First-principles data

Compound & Space group & System & Functional & Remark & Mean distance to the nearest neighbour [Å] & Distance between the film's outermost nuclei [Å] & Shortest distance between two atoms [Å] \\
\hline
Au₃Ag & No. 187 & (112̄0) facet, 7.1 Å film & r2SCAN & - & 2.770 & 5.715 & 2.743 \\
Ag₃Zn₃In & No. 176 & (0001) facet, 9.3 Å film & r2SCAN & - & 2.737 & 7.639 & 2.711 \\
Ru₂CoNiAl₄ & No. 139 & (1 0 0) facet, 4.2 Å film & r2SCAN & - & 2.444 & 2.109 & 2.399 \\
TiMnSb & No. 62 & (0 0 1) facet, 11.7 Å film & r2SCAN & doubtful & 2.703 & 11.00 & 2.611 \\
TiVO₄ & No. 51 & (1 1 0) facet, 4.0 Å film & PBEsol & - & 1.758 & 3.387 & 1.709 \\
Mn₂Pd₆Ag & No. 12 & (1 0 0) facet, 8.2 Å film & r2SCAN & not the ground state & 2.659 & 6.723 & 2.624 \\
Cs2CaF4 & I4/mmm & (001) surface, 14.7 Å film & HSE06 & - & 2.490 & 11.97 & 2.234 \\
NiSn₆Bi & No. 12 & (1 1 0) facet, 17.1 Å film & r2SCAN & - & 2.646 & 15.70 & 2.437 \\
Co₂ZrGe₂ & No. 139 & (1 0 0) facet, 5.7 Å film & r2SCAN & - & 2.372 & 4.196 & 2.212 \\
ordered PbS₀.₂₅Se₀.₇₅ & No. 12 & (0 1 0) facet, 6.4 Å film & r2SCAN & - & 2.747 & 4.393 & 2.539 \\
ordered Ba₀.₂Sr₀.₈O & No. 12 & (0 1 0) facet, 7.3 Å film & HSE06 & - & 2.375 & 5.736 & 2.340 \\
Sr₆Rh₂Ag & No. 162 & (112̄0) facet, 11.0 Å film & r2SCAN & - & 2.893 & 9.630 & 2.734 \\
Hf₂VC₃ & No. 139 & (1 1 0) facet, 6.7 Å film & r2SCAN & - & 2.125 & 4.590 & 1.952 \\
InMnF₃ & No. 40 & (1 0 0) facet, 8.1 Å film & HSE06 & not the ground state & 2.047 & 6.546 & 1.943 \\
TaSiC2 & Cm & (010) surface, 4.9 Å film & r2SCAN & - & 1.885 & 3.393 & 1.771 \\
ZrTi3C2S2 & P3m1 & (11-20) surface, 4.8 Å film & PBEsol & - & 2.168 & 3.850 & 2.020 \\